First-principles data

Calculations on a Si_C center in Nb₂GaC MAX phase (substituted fraction x = 1/8) with r2SCAN+D3(BJ) yield an energy of substitution of 3.35 eV.
Calculations on a Pt_Ni center in ruthenium nickel boride Ru₂NiB₂ (#127) (substituted fraction x = 1/8) with optB88-vdW (remark: doubtful: it includes the strain energy of another functional's geometry) yield an energy of substitution of 0.90 eV.
Calculations on a Sc_Ti center in beta-Al₂TiO₅ (substituted fraction x = 1/6) with DFT (r2SCAN) yield an energy of substitution of 2.13 eV.
With MACE-MPA-0 (machine-learned potential), we obtain for Pb substituting for Ga in CaZn2GaSi (I-4m2) (1 in 5) an energy of substitution of 1.00 eV.
With hybrid DFT (HSE06), we obtain for Sr substituting for La in La2FeZnO6 (R-3) (1 in 8) (remark: doubtful: it includes the strain energy of another functional's geometry) an energy of substitution of 2.34 eV.
With DFT (r2SCAN), we obtain for Zn substituting for Cu (5-fold site) in CaCu2As2 (Cmme) (1 in 12) an energy of substitution of 0.12 eV.
With DFT (r2SCAN), we obtain for a Mo_Ta center in magnesium tantalum nitride Mg₂TaN₃ (#12) (substituted fraction x = 1/6) an energy of substitution of 3.12 eV.
Calculations on a P_S center (next to 1 Ag, 1 Ga and 2 Zn) in silver zinc gallium sulfide AgZnGaS₃ (#8) (substituted fraction x = 1/18) with PET-OMat-S (machine-learned potential) yield an energy of substitution of 1.49 eV.
Calculations on Os substituting for Fe (next to 3 Fe and 5 Si) in Fe11Si5 (Pm-3m) (1 in 22) with DFT-PBEsol yield an energy of substitution of 0.74 eV.
Calculations on a Ta_Hf center in K₂HfTeO₆ (#225) (substituted fraction x = 1/4) with DFT-PBEsol yield an energy of substitution of 2.18 eV.
With PET-OMat-S (machine-learned potential), we obtain for a P_Se center (next to 4 Rh) in manganese rhodium selenide MnRh₅Se₈ (#119) (substituted fraction x = 1/16) an energy of substitution of -0.06 eV.
With hybrid DFT (HSE06), we obtain for Se substituting for Sb in Al2AsSb (C2/m) (1 in 18) (remark: doubtful) an energy of substitution of -1.54 eV.
With DFT (LDA), we obtain for Mg substituting for Pd in L12 PdCu3 (Pm-3m) (1 in 8) (remark: doubtful: it includes the strain energy of another functional's geometry) an energy of substitution of -0.02 eV.
With DFT (r2SCAN), we obtain for a Ga_B center in LaMn₂BSi₂ (#123) (substituted fraction x = 1/4) (remark: doubtful: the cells may be in different spin or electronic states, so their differences needn't come from the stated change) an energy of substitution of 0.53 eV.
With DFT (r2SCAN), we obtain for a Zr_Hf center in Hf-Ta-Mn compound HfTaMn₂ (#123) (substituted fraction x = 1/8) an energy of substitution of 0.26 eV.
Calculations on a Se_O center (6-fold site) in calcium gallium oxide Ca₂Ga₂O₅ (#46) (substituted fraction x = 1/20) with PBEsol+D3(BJ) (remark: doubtful: it includes the strain energy of another functional's geometry) yield an energy of substitution of 5.61 eV.
Calculations on a Sr_Na center in NaBaAgSnSe₄ (#82) (substituted fraction x = 1/4) with DFT-PBEsol yield an energy of substitution of -0.83 eV.
With PET-MAD-S 1.6 (machine-learned potential), we obtain for a Zr_Hf center (site 2 of 2) in Hf₄GaGeC₂ (#187) (substituted fraction x = 1/16) an energy of substitution of -0.04 eV.
Calculations on a Pb_In center in Zr-Zn-In-Al compound ZrZnInAl (#47) (substituted fraction x = 1/8) with WC (remark: doubtful: it includes the strain energy of another functional's geometry) yield an energy of substitution of 0.97 eV.
With hybrid DFT (HSE06), we obtain for a Sb_Nb center in CuAu-type NbIr (substituted fraction x = 1/16) an energy of substitution of 0.64 eV.
Calculations on a Hf_Y center (8-fold site) in yttrium tantalum oxide Y₃TaO₇ (#63) (substituted fraction x = 1/12) with MS1 (remark: doubtful: it includes the strain energy of another functional's geometry) yield an energy of substitution of 2.91 eV.
With DFT-PBEsol, we obtain for a Fe_Ru center in Ta-Ru-Pd compound TaRuPd₂ (#123) (substituted fraction x = 1/8) an energy of substitution of 0.29 eV.
Calculations on a Pb_In center (next to 2 Ir) in Sr-Ir-In compound SrIrIn₄ (#51) (substituted fraction x = 1/16) with hybrid DFT (HSE06) (remark: doubtful: it includes the strain energy of another functional's geometry) yield an energy of substitution of 0.79 eV.
With DFT-PBEsol, we obtain for an In_Sn center in Mg-Co-Sn compound Mg₂CoSn (#194) (substituted fraction x = 1/8) an energy of substitution of 0.70 eV.